DFT results

We ran GGA-PBEsol on SnGe4STe4 (R3m, No. 160) (remark: doubtful) and found that its orientationally averaged effective hole mass (harmonic average) is 0.086 m0.

When Hf3ZrO8 (P1) is calculated with r2SCAN+D3(BJ)-ATM, the orientationally averaged effective hole mass (harmonic average) is 1.921 m0 and the E_mix (ref. ZrO2 and HfO2, both Pca21) is 0.109 meV/atom.

We ran r²SCAN on Mg2SiGeP4 (I-4, No. 82) and found that its orientationally averaged effective hole mass (harmonic average) is 0.360 m0, its isotropic shear modulus μ (Hill approximation) is 36.78 GPa, its Young's modulus (Voigt–Reuss–Hill average) is 95.00 GPa, its E_mix (ref. MgSiP2 and MgGeP2, both I-42d) is -0.495 meV/atom, its νH is 0.291 and its polycrystalline P-wave velocity is 6.862 km/s.

We ran GGA-PBEsol on PbSi2N4 (Pm, No. 6) (remark: doubtful) and found that its orientationally averaged effective hole mass (harmonic average) is 2.219 m0.

When Al2In4P2As3Sb (P1, No. 1) is calculated with GGA-PBEsol (remark: doubtful: the gap is so narrow that the bands may be inverted), the orientationally averaged effective hole mass (harmonic average) is 0.108 m0.

When HfZrTiSiO8 (Imm2, No. 44) is calculated with GGA-PBE, the orientationally averaged effective hole mass (harmonic average) is 1.802 m0.

When ordered InSe0.5S0.5 (P6_3mc, No. 186) is calculated with LDA, the orientationally averaged effective hole mass (harmonic average) is 0.135 m0.

We ran GLLB-SC on a 2D sheet of PAsO4 (Pnma, No. 62) (1 layer) (remark: doubtful) and found that its orientationally averaged effective hole mass (harmonic average) is 5.085 m0.

When ZrSnGeSiO8 (P-1, No. 2) is calculated with r²SCAN, the orientationally averaged effective hole mass (harmonic average) is 1.708 m0.

When Al2Ga2As3Sb (Pmm2) is calculated with GGA-PBEsol (remark: doubtful), the orientationally averaged effective hole mass (harmonic average) is 0.123 m0.

When ordered MoSe0.5Te1.5 (Pmn2_1, No. 31) is calculated with vdW-DF-cx, the orientationally averaged effective hole mass (harmonic average) is 1.475 m0.

When Na6AsPS8 (P-4, No. 81) is calculated with GGA-PBEsol, the orientationally averaged effective hole mass (harmonic average) is 0.974 m0 and the maximum zone-centre vibrational frequency of the computational cell is 530.0 cm-1.